Computed values

| compound | symmetry | case | method | remark | result |
|---|---|---|---|---|---|
| TiSi2C3 | P3m1 | - | GLLB-SC | - | mh* (harmonic average over directions) 0.708 m_0 |
| ordered Ga0.25Al0.75P0.75Sb0.25 | Cm | -1% [010] uniaxial strain | HSE06 | - | distance from aluminum to the furthest atom in its first coordination sphere 2.596 angstrom; mean transverse strain ε_trans 0.234 % |
| K2AuBrCl3 | Amm2 | - | optB88-vdW | doubtful: a missing or small moment may come from starting with too little spin, or none | density of states within about 0.4 eV of the Fermi energy 0.324 states/eV per atom |
| BaHfP2O8 | P-3m1 | +1.5% biaxial strain in the (0001) plane, other dimensions held | PBEsol | - | relative permittivity εr (electronic contribution, averaged over directions) 3.054; n_avg (long-wavelength limit, mean over directions) 1.748; double refraction (ne − no) -0.019 |
| SrRh2B2N | I4/mmm | at 5 GPa | r2SCAN+SOC | - | density of states within about 0.2 eV of the Fermi energy 0.225 states/eV per atom |
| In2Si2S3O3 | P1 | - | optB88-vdW | - | average volume per atom 17.6 Å3/atom |
| Zn2SiGeSe6 | R3 | +1.5% uniaxial strain along [0001] | r2SCAN+D3(BJ) | - | average volume per atom 22.1 Å3/atom |
| WNi2 | Immm | - | vdW-DF-C09 | - | enthalpy of formation -0.10 eV atom⁻¹ |